O4SiTi in P2_1 was studied in PBE, where its calculated smallest direct gap equals 4.042 eV. GeN4Si2 in R3m (ε_[0001] = -1.5%, uniaxial) was studied in PBE, where its lowest optical phonon at the zone centre (negative if imaginary) equals 214.8 cm⁻¹ and its mean electronic relative permittivity equals 5.774.